First-principles data

crystal & space group & functional & remark & electron effective mass m* [m₀] \\
\hline
potassium tin hydride KSnH & P2_1/m & PBEsol & - & 0.13 \\
LaHBr2 & R3m & r2SCAN+D3(BJ) & - & 1.93 \\
calcium vanadium iodide Ca2VI6 & P-31m & rVV10 & doubtful & 2.00 \\
Ba4AsSbBr2 & P2/m & r2SCAN & doubtful & 0.44 \\
Li4BaSb2 & R-3m & PBEsol & - & 0.37 \\
MgCu2SiS2Se2 & Fmm2 & optB88-vdW & - & 0.18 \\
Zn6HfO8 & Fm-3m & WC & - & 0.21 \\
Lu4Se3O4 & Amm2 & r2SCAN & - & 0.13 \\
K3LiO2 & Pn-3m & rMGGAC & - & 0.48 \\
TaNS & C2/m & BLYP & - & 1.31 \\
ordered Mg0.75Cd0.25O & P-43m & PBEsol & - & 0.28 \\
CdHg3SeS2Te & Cm & HSE06 & - & 0.04 \\